Simulation summary

r²SCAN predicts that PtB (platinum monoboride) [P6₃/mmc] has a Pt d-band centre (occupied states only) of -4.41 eV.